* Si(111), with one CH3 on each top Si atom, recoil ejection of H from the surface, kick along the outward normal to the H atom, which has 1 H-C bond to the surface and is outermost, 1.15 nm² cell at 0 K: PBEsol on r2SCAN geometries (remark: the same calculation in r2SCAN missed its lab check on differences between elements' cohesive energies) frozen-atom removal energy (to take neutral H far away with every atom frozen) 4.82 eV